| formula | symmetry | method | formation energy per atom [eV per atom] |
|---|---|---|---|
| B3La2N6Y | P-1 | r2SCAN+rVV10 | -1.64 |